Computed values

Calculations on interstitial Ge near the interface of HfO2/SiO2 on Si0.75Ge0.25(001) strained to Si (2.3 Å into the amorphous SiO2 from interface 4, the lower (001) face of Si0.75Ge0.25 against SiO2, bonded to 3 O at charge +2, bonded to 1 H + 1 O + 1 Si at charge 0) with HSE06 hybrid DFT (remark: one site in one model; one charge is only metastable; the defect moves or rebonds away from this site; this method missed its lab check) yield a defect transition level (+1/0) above EV of Si0.75Ge0.25 of -0.78 eV, a conduction band minimum of Si0.75Ge0.25 minus the (+1/0) charge transition level of 1.69 eV, a defect level (+1/0) above EV of a-HfO2 of 2.73 eV, a depth of the (+1/0) defect level below the conduction band edge of amorphous HfO2 of 2.82 eV, a defect level (+1/0) above EV of a-SiO2 of 3.33 eV and a depth of the (+1/0) defect level below the conduction band edge of amorphous SiO2 of 4.14 eV.

With HSE06 hybrid DFT, we obtain for a silicon vacancy near the interface between SiO2 and Si0.75Ge0.25(001) strained to the Si lattice (3.5 Å from interface 1 on the Si0.75Ge0.25 side) (remark: one site in one model; a metastable level; the defect moves or rebonds away from this site; a nearby site is lower; a lower state of another sort isn't counted; this method missed its lab check) a defect transition level (+2/+1) above EV of Si0.75Ge0.25 of 0.00 eV.

Calculations on N on Si's site with added H near the interface of pseudomorphic Si0.75Ge0.25 on Si(001) (0.3 Å from interface 1 on the Si0.75Ge0.25 side) with HISS (remark: one site in one model; one charge is only metastable; the passivant doesn't stay bonded at the defect; the same calculation in HSE06 missed its lab check) yield a defect transition level (+1/0) above EV of Si0.75Ge0.25 of -0.18 eV and a defect transition level (0/-1) above EV of Si0.75Ge0.25 of 1.42 eV.